DFT results

Calculations on ordered ZrPtGe0.5Sn0.5 (R3m) with DFT-r2SCAN yield an atomic volume of 20.6 A^3/atom.